DFT results

Task: estimate the r²SCAN result for orthorhombic Fe$_4$ULiP$_4$ [Cmmm, #65].
Answer: Voigt–Reuss–Hill shear modulus 107.5 GPa, E$_{VRH}$ 268.1 GPa, highest Γ-point phonon frequency of the simulation cell 458.2 1/cm, ν$_H$ 0.247, isotropic aggregate V$_P$ 6.479 km/s and transverse sound velocity v$_t$ of the polycrystalline aggregate 3.756 km/s

Task: estimate the r²SCAN result for the (10-11) surface of WRh3 [P63/mmc] (12.7 Å film).
Answer: mean nearest-neighbour distance 2.594 Å, slab thickness between the outermost nuclei 12.07 Å and minimum atomic pair distance r$_{min}$ 2.446 Å

Q: What does r²SCAN give for a neutral carbon vacancy defect in monoclinic Si$_3$CSn$_2$ [Cm, #8] (supercell size: 36 atoms)?
A: The DOS near E$_F$ (about ±0.4 eV) is 0.139 states/eV per atom.

Q: What does DFT-LDA give for a (110) film of Y2ZnIn (about 8 Å thick, with Cd for the outermost In) (remark: doubtful)?
A: The DOS near E$_F$ (about ±0.2 eV) is 0.995 states/eV per atom.

Q: What does GGA-PBEsol give for a neutral Al vacancy (site 4 of 6) in Ta2NbNi3Al6 [Cm] (36-atom cell)?
A: The DOS near E$_F$ (about ±0.4 eV) is 0.685 states/eV per atom.

Task: estimate the mBEEF result for a neutral copper vacancy defect in tetragonal Cu$_2$ScSi$_2$ [I4/mmm, #139] (25-atom supercell, elemental reference states) (remark: doubtful: it includes the strain energy of another functional's geometry).
Answer: E$_f$ 1.13 eV

Q: What does SevenNet-l3i5 (machine-learned potential) give for Ni substituting for Fe in La2FeIn8 [P4/mmm] (1 in 4) (remark: not the ground state)?
A: The substitution energy E$_{sub}$ is -0.87 eV.

Task: estimate the PET-OMAD-S (machine-learned potential) result for rhombohedral In$_4$AgCu$_3$ZrHf$_3$Mg$_4$ [R3m, #160].
Answer: transverse sound velocity v$_t$ of the polycrystalline aggregate 1.823 km/s and elastic-constant Debye temperature T$_D$ 229.8 K

Task: estimate the GGA-PBEsol result for a neutral tantalum vacancy defect (site 3 of 3) in orthorhombic W$_2$Ta$_3$N$_5$ [Amm2, #38] (supercell size: 50 atoms).
Answer: DOS near E$_F$ (about ±0.4 eV) 0.286 states/eV per atom

Q: What does HSE give for the (110) surface plane of monoclinic PdCo$_4$Mn [P2/m, #10] (8.9 Å slab)?
A: The calculated E$_g$ is 0.00 eV.

Q: What does optPBE-vdW give for the (010) surface plane of orthorhombic SnCoTi [Pnma, #62] (8.1 Å slab)?
A: The calculated E$_g$ is 0.00 eV.

Task: estimate the HSE result for the (110) surface of Y2PtIn [P4/mmm] (5.0 Å film).
Answer: calculated E$_g$ 0.00 eV